VNi₂Al (P4/mmm) by PET-OMat-S (machine-learned potential) => volume 12.0 Å³ per atom
MgZn2-type YbCd₂ by r2SCAN meta-GGA => lattice constant a 5.961 Å, lattice constant c 9.426 Å [experiment: a = 5.991, c = 9.596 Å (MgZn2 type (C14))]
Ba₇BiSb₂O₂ (I4/mmm), neutral barium vacancy (site 2 of 3), 24-atom cell, chemical potentials of the pure elements by r²SCAN+SOC (remark: doubtful: it includes the strain energy of another functional's geometry) => defect formation energy 1.36 eV
LiReO3 (R3c), (11-20) surface, 7.6 Å film by r²SCAN+rVV10 (remark: doubtful: it includes the strain energy of another functional's geometry) => surface energy 1.49 J/m²
Cu2Ti3O8 (C2/m), Sb substituting for Ti (site 1 of 2), 1 in 6 by DFT (PBEsol) (remark: not the ground state) => net spin moment of the cell 3 μB, largest spin moment on one atom 0.495 μB
Ba₂Zn, film with its surfaces parallel to the (110) planes, t ≈ 12 Å, outermost Ba atoms replaced with Hf by DFT (PBEsol) => work function 3.65 eV
GaAl₂BAs₄ (R3m), neutral aluminum on the arsenic site (next to 1 Al and 3 B), 32-site supercell by r2SCAN meta-GGA => mean outward shift of the defect site's first shell of neighbours 0.055 Å, largest shift of a host atom 0.070 Å
EuPdP(112̄0) slab (P6₃/mmc), 4.1 Å thick film by HSE06 hybrid DFT => calculated band gap 0.00 eV
Mg₂NiCu₃ (R3̄m), magnesium-site zinc, 1 of 8 replaced by DFT (PBEsol) => substitution energy 0.41 eV
SiO₂ (Ibam), silicon-site rhenium (site 1 of 2), 1 of 12 replaced by HSE06 hybrid DFT => calculated widest gap near the Fermi level 3.041 eV, calculated gap between filled and empty levels 2.714 eV, net spin moment of the cell 1 μB [experiment: undoped SiO2 (amorphous, fused silica): band gap 9.0 eV (298 K)]
In3GaAl6As6Sb4 (C2) by HSE06 hybrid DFT => calculated band gap 1.39 eV
Pd₃NiCu₂ (P4/mmm) by rev-vdW-DF2+SOC => density of states within about 0.2 eV of the Fermi level 0.844 states/eV per atom, largest spin moment on one atom 0.829 μB, largest orbital moment on one atom, in size 0.091 μB
Ca₈Mg₂Rh, film with its surfaces parallel to the (001) planes, about 13 Å thick, orientation given in the ordered crystal's axes, with lithium in place of the outermost calcium by DFT (PBEsol) => density of states within about 0.2 eV of the Fermi level 0.861 states/eV per atom
MgBeSnPbAs₄ (I4̄) by DFT (PBEsol) => energy of formation -0.11 eV per atom
Pd₈CuIn₂, film with its surfaces parallel to the (100) planes, about 13 Å thick, orientation given in the ordered crystal's axes, with tin in place of the outermost indium by HSE06 hybrid DFT (remark: doubtful: this k-mesh is coarse for a metal) => work function 4.40 eV
CaMg6Cu6 (P6/mmm), neutral Mg vacancy (15-fold site), 39-atom cell by r2SCAN meta-GGA => mean outward shift of the defect site's first shell of neighbours -0.010 Å, largest shift of a host atom 0.185 Å
Ti₅VGa₆(001) slab (Immm), 17.5 Å thick film by r²SCAN+D3(BJ)-ATM => work function 4.08 eV
AsSb₂P₃ (Cm) by r²SCAN+D3(BJ) => density 4.596 g/cm³, mean distance to the nearest neighbour 2.415 Å, lattice constant a 11.53 Å, lattice constant b 3.647 Å, lattice constant c 8.238 Å, β of the conventional cell 120.9 °
Y₂RuCo (P4/mmm), cobalt-site rhodium, 1 of 8 replaced by r2SCAN meta-GGA (remark: doubtful: the cells may be in different spin or electronic states, so their differences needn't come from the stated change) => density of states within about 0.4 eV of the Fermi level 0.693 states/eV per atom, net spin moment of the cell 4.233 μB
Co2PtNi3Al6 (P2/m), (100) surface, 12.2 Å film by HSE06 hybrid DFT (remark: doubtful) => work function 4.75 eV
HfTiGe₂O₈ (P2), neutral germanium vacancy (site 2 of 2), 24-site supercell by B3LYP => calculated widest gap near the Fermi level 1.783 eV, calculated gap between filled and empty levels 1.658 eV, net spin moment of the cell 4 μB, largest spin moment on one atom 0.796 μB
Ti₃B₃N (Cmcm) by DFT (PBEsol) (remark: without LO-TO splitting) => top optical phonon 893 cm⁻¹
PdAgSn₄(101) slab (P4/mmm), 3.8 Å thick film by r²SCAN+SOC (remark: doubtful) => density of states within about 0.2 eV of the Fermi level 0.506 states/eV per atom
Pd₄AgSn(100) slab (C2/m), 8.4 Å thick film by r²SCAN+D3(BJ) => density of states within about 0.2 eV of the Fermi level 0.418 states/eV per atom
Cd₇Se₃Te₄ (P1), tellurium-site antimony (site 2 of 4), 1 of 8 replaced by DFT (PBEsol) => substitution energy 1.49 eV
MgZn₂V₂O₈ (C2/m) by r²SCAN+D3(BJ)-ATM => volume 10.9 Å³ per atom
TiNbWAl₅ (P4/mmm) by OFR2 => density of states within about 0.4 eV of the Fermi level 0.561 states/eV per atom
Ru2IrSi3 (P4/mmm), neutral Ir vacancy, 24-atom cell, from the pure elements by DFT-LDA (remark: doubtful: it includes the strain energy of another functional's geometry) => defect formation energy 0.58 eV
ScZrTe (P4/nmm), (100) surface, 12.2 Å film by r2SCAN meta-GGA => surface energy 1.09 J/m²
Pt2In3, (0001) film, about 11 Å thick, with Sn for the outermost In by DFT-LDA => work function 4.41 eV
Li2LaBiSe4 (P2/m) by DFT (PBEsol) => lattice constant a 6.865 Å, lattice constant b 4.171 Å, lattice constant c 7.195 Å
YSeF (P2₁/m), selenium-site phosphorus (site 1 of 4), 6.25% P substitution by HSE06 hybrid DFT => calculated widest gap near the Fermi level 1.387 eV, calculated gap between filled and empty levels 1.163 eV, net spin moment of the cell 1 μB, largest spin moment on one atom 0.564 μB